Simulation summary

* BaMg5Ag2 in Immm, (011) surface, ending in Mg over Ag: DFT (r2SCAN) E_vac − EF 3.49 eV